Computed values

crystal, system, method, Zn–O(leaving group) distance [Å], imaginary frequency (absolute value) [cm-1]
"second transition state in the aqueous cleavage of the Zn-O bond of Zn(OH)(H2O)2-OIn(OH)2(H2O) (a cluster model of an oxide of In, Ga, Zn or Sn, such as IGZO or ITO) by HF with H3O⁺", "3 further explicit waters, etchant at 1 mol/L, its parts already together, a path on which the metal first binds the new group; at this point: Zn-O breaks", B3LYP-D4/C-PCM, 2.875, 72